- Cl<sub>6</sub>Cs<sub>2</sub>CuIn in I4/mmm: HSEsol calculated bandgap energy 1.98 eV
- CFe<sub>2</sub>SiY in Cmcm: r2SCAN shear modulus 83 GPa, tensile modulus 209 GPa